Within DFT-r2SCAN, Re at the bcc Mo Σ3(110) twist grain boundary (one solute atom per 0.84 nm²) (remark: only its sign was checked against measurements) is found to have a Δ(2γ_int) per solute atom in the Rice-Wang model, solute at its most stable site on either fracture surface (negative = embrittling) of 0.14 eV and a change in ideal work of separation per area, solute in its most stable free-surface site on either side of 0.03 J m-2.